With GGA-PBEsol, we obtain for a Mg dopant on an In site (MgIn) in rhombohedral SnInSb2 (space group R-3m) (on 1 of 7 sublattice sites) a substitution energy of -0.22 eV.

Calculations on the (110) surface of Nb2MoCo (space group Fm-3m) (8.8 Å film) with rev-vdW-DF2 yield a work function of 4.70 eV.